Computed values

Formula, Space group, Case, Method, Remark, Result
hexagonal lanthanum oxide, P-3m1, "Hf(La)-N(O) pair, charge +1, spin 1/2, on the O site with 6 La at a mean 2.73 Å, about C1 symmetry, nucleus: O with 1 Hf at 2.12 Å and 3 La at 2.47 to 2.58 Å, 2.63 Å from the atom with the most spin", PBEsol on HSE06 geometries, this charge is never the stable one, a_iso(¹⁷O) -18.2 MHz; ¹⁷O anisotropic hfi parameter (A∥ − a)/2 -16.9 MHz; ¹⁷O quadrupolar coupling constant CQ -1.56 MHz; local spin population from Voronoi analysis 0.110 electrons
amorphous InGaZnO_x (In/Ga/Zn molar ratio 1/3/6), -, "Zn atom (bonded to 4 O; 3.87 Å from the defect) at interstitial H (charge -1; as a hydroxyl; nearest metals Ga at 2.5 Å, Zn at 2.5 Å, In at 3.0 Å, In at 3.0 Å and Ga at 3.0 Å)", HSE06 on r²SCAN geometries, "such values missed their lab check; a learned potential made the glass; it may ionize in a larger cell; metals trap two of the electrons, and in HSE06 such forms are almost never as stable as charge +1", ⁶⁷Zn C_Q 18.8 MHz
vitreous GeSe, -, "reaction Ge-Se + HCl → Ge-Cl + H-Se of one molecule with one Ge-Se bond, mean from a sample of 3 typical bonds", r²SCAN+rVV10, "barely checked against measurements; a learned potential made the glass; probably about 0.2 eV too low, to judge by coupled cluster on molecules; many such bonds gave no path; at some sites the attacked bond doesn't fully break; at some sites a higher saddle may lie on the way", transition-state energy relative to the gas-phase molecule and pristine glass 1.01 eV; barrier height from the molecule's lowest-energy configuration adjacent to the bond 0.86 eV
reaction Zr(N(CH3)2)4(g) + 3 Al(CH3)3(g) → ZrAl3(s) + 4 CH3NCH2(g) + 5/2 C2H6(g) + 4 CH4(g), -, -, rev-vdW-DF2, "this method missed its lab check, putting depositions too far uphill", "reaction energy (electronic) 0.32 eV; free energy change of the reaction at 200 °C, 1 bar of each gas -2.98 eV; free energy change of the reaction at 300 °C, 1 bar of each gas -3.64 eV; free energy change of the reaction at 400 °C, 1 bar of each gas -4.28 eV"